DFT results

| Crystal | System | Method | Remark | BE(O 1s) relative to E$_{vac}$ of the surface prior to adsorption (single-line experimental calibration) [eV] | O 1s chemical shift referenced to the substrate's own O 1s line [eV] |
|---|---|---|---|---|---|
| ($\bar{1}$11)-oriented monoclinic HfO$_2$ after surface hydroxylation (2.3 × 10¹⁴ terminal and 2.3 × 10¹⁴ bridging OH groups/cm²) | surface O atom (bonded to 3 Hf, and to Si of the adsorbate; 1.0 Å below the adsorbate-free surface's top heavy atom) beside the adsorbed product of the step O-H* + Si(nPr)Cl3 → O-Si(nPr)Cl2* + HCl, coverage 0.76 × 10¹⁴ cm⁻² | HSE06 ΔSCF on r2SCAN+rVV10 geometries | its lab check passed, but had no case like this; the product may have lower forms | 535.73 | 0.54 |